DFT results

| Compound | Symmetry | System | Theory | Remark | Result |
|---|---|---|---|---|---|
| Al$_{3}$As$_{7}$Ga$_{4}$ | Imm2 | Si substitutional on As (site 4 of 7), 1 in 14 | DFT-LDA | doubtful: it includes the strain energy of another functional's geometry | substitution energy 1.41 eV |
| Br$_{12}$CSc$_{7}$ | R3 | Se substitutional on Br (site 3 of 4), 1 in 24 | r²SCAN | - | lattice constant a 13.73 Å; lattice constant c 9.275 Å; mean distance from the doped site to its 3 nearest neighbours 2.656 Å; change in volume per atom -0.390 % |
| L12-ordered Au$_{3}$Cu | - | Sn substitutional on Au, 1 in 24 | r2SCAN+SOC | - | density of states within about 0.4 eV of the Fermi level 0.301 states/eV per atom |
| NbSTe | Cm | - | r2SCAN+D3(BJ) | - | calculated band gap 0.00 eV |